Computed values

Cs₃Ag₂I (P4/mmm, No. 123) by HSE06 → calculated Eg 0.38 eV
ordered Al₀.₅Ga₀.₅ (Amm2, No. 38), superlattice period 3 + 3 by r²SCAN → volume 17.6 Å^3/atom